DFT results

amorphous InGaZnO_x (In/Ga/Zn molar ratio 5/1/3), Zn atom (bonded to 4 O; 3.83 Å from the defect) at interstitial H (charge +1; as a hydroxyl; nearest metals Ga at 2.5 Å, In at 2.6 Å, In at 2.6 Å, In at 2.9 Å and In at 3.1 Å) / HSE06 on r²SCAN geometries (remark: such values missed their lab check; a learned potential made the glass) / ⁶⁷Zn quadrupolar coupling constant C_Q: 38.0 MHz
amorphous InGaZnO_x (In/Ga/Zn molar ratio 1/1/4), Zn atom (bonded to 4 O; to 5 O without the defect; 2.48 Å from the defect) at an O vacancy (charge +2; the missing O was bonded to 1 Ga and 3 Zn; nearest metals Ga at 1.8 Å, Zn at 2.0 Å, Zn at 2.3 Å, Zn at 2.5 Å and Ga at 2.9 Å) / HSE06 on r²SCAN geometries (remark: such values missed their lab check; a learned potential made the glass; the sign means little, as η is near 1) / ⁶⁷Zn quadrupolar coupling constant C_Q: -23.9 MHz
amorphous GaZnO_x (Ga/Zn = 1/1), Zn atom (bonded to 4 O; 3.42 Å from the defect) at interstitial H (charge -1; as H on metal; nearest metals Zn at 1.7 Å, Ga at 1.8 Å, Zn at 3.1 Å, Zn at 3.2 Å and Ga at 3.2 Å) / HSE06 on r²SCAN geometries (remark: such values missed their lab check; a learned potential made the glass; usually not the lowest form at this charge) / ⁶⁷Zn quadrupolar coupling constant C_Q: 24.0 MHz
amorphous InGaZnO_x (In/Ga/Zn molar ratio 4/1/1), Zn atom (bonded to 4 O at 1.91 to 2.08 Å), defect-free, melt-quenched sample 5 / HSE06 on r²SCAN geometries (remark: such values missed their lab check; a learned potential made the glass) / ⁶⁷Zn quadrupolar coupling constant C_Q: 23.6 MHz
amorphous InGaZnO_x (In/Ga/Zn molar ratio 1/3/6), Zn atom (bonded to 4 O; 3.19 Å from the defect) at interstitial H (charge +1; as a hydroxyl; nearest metals Ga at 2.4 Å, Ga at 2.5 Å, Zn at 2.6 Å, Zn at 2.7 Å and Ga at 2.9 Å) / HSE06 on r²SCAN geometries (remark: such values missed their lab check; a learned potential made the glass) / ⁶⁷Zn quadrupolar coupling constant C_Q: 18.8 MHz
amorphous In-Ga-Zn oxide (In:Ga:Zn = 3:1:2), Zn atom (bonded to 4 O; 2.20 Å from the defect) at an O vacancy (charge +2; the missing O was bonded to 1 In, 2 Ga and 1 Zn; nearest metals Zn at 2.2 Å, Ga at 2.3 Å, Ga at 2.4 Å, In at 2.5 Å and Zn at 3.4 Å) / LAK on r²SCAN geometries (remark: such values missed their lab check; a learned potential made the glass) / ⁶⁷Zn quadrupolar coupling constant C_Q: 35.5 MHz
amorphous InGaZnO_x (In/Ga/Zn molar ratio 3/2/1), Zn atom (bonded to 5 O at 1.90 to 2.33 Å), defect-free, melt-quenched sample 6 / HSE06 on r²SCAN geometries (remark: such values missed their lab check; a learned potential made the glass) / ⁶⁷Zn quadrupolar coupling constant C_Q: 23.2 MHz
amorphous InZnO_x (In/Zn = 1/3), Zn atom (bonded to 4 O; 3.87 Å from the defect) at an O vacancy (charge 0; the missing O was bonded to 2 In and 1 Zn; nearest metals In at 2.0 Å, In at 2.1 Å, Zn at 2.6 Å, Zn at 2.8 Å and Zn at 3.4 Å) / r2SCAN (remark: such values missed their lab check; a learned potential made the glass; it may ionize in a larger cell) / ⁶⁷Zn quadrupolar coupling constant C_Q: -37.1 MHz / asymmetry parameter η of the electric field gradient tensor: 0.63
amorphous InZnO_x (In/Zn = 1/5), Zn atom (bonded to 4 O; 3.99 Å from the defect) at interstitial H (charge -1; as a hydroxyl; nearest metals Zn at 2.4 Å, Zn at 2.5 Å, Zn at 2.7 Å, Zn at 2.8 Å and In at 2.8 Å) / LAK on r²SCAN geometries (remark: such values missed their lab check; a learned potential made the glass; it may ionize in a larger cell; metals trap two of the electrons, and in HSE06 such forms are almost never as stable as charge +1; includes a lasting rearrangement of the glass) / ⁶⁷Zn quadrupolar coupling constant C_Q: 25.0 MHz
amorphous GaZnO_x (Ga/Zn = 5/1), Zn atom (bonded to 5 O; 3.16 Å from the defect) at an O vacancy (charge 0; the missing O was bonded to 3 Ga; nearest metals Ga at 1.5 Å, Ga at 1.8 Å, Ga at 2.4 Å, Zn at 3.2 Å and Ga at 3.5 Å) / LAK on r²SCAN geometries (remark: such values missed their lab check; a learned potential made the glass) / ⁶⁷Zn quadrupolar coupling constant C_Q: -24.8 MHz
amorphous In-Ga-Zn oxide (In:Ga:Zn = 5:1:6), Zn atom (bonded to 4 O; 3.91 Å from the defect) at interstitial H (charge +1; as a hydroxyl; nearest metals Ga at 2.6 Å, In at 2.7 Å, In at 2.8 Å, In at 2.9 Å and Zn at 3.3 Å) / r2SCAN (remark: such values missed their lab check; a learned potential made the glass) / ⁶⁷Zn quadrupolar coupling constant C_Q: 19.2 MHz / asymmetry parameter η of the electric field gradient tensor: 0.15
amorphous Ga-Zn oxide (Ga:Zn = 2:1), Zn atom (bonded to 4 O; 3.37 Å from the defect) at an O vacancy with two H 3.4 and 5.8 Å away (charge +2; as one H on metal and a hydroxyl; the missing O was bonded to 2 Ga and 1 Zn; the metals nearest to the vacant site are Ga at 1.7 Å, Ga at 2.0 Å, Zn at 2.2 Å, Ga at 3.3 Å and Zn at 3.4 Å) / HSE06 on r²SCAN geometries (remark: such values missed their lab check; a learned potential made the glass; includes a lasting rearrangement of the glass) / ⁶⁷Zn quadrupolar coupling constant C_Q: -25.4 MHz